With r2SCAN, we obtain for ZrAu4Ga2 (space group R-3m) a ρλ along the worst axis of 16.0 ×10⁻¹⁶ Ω m².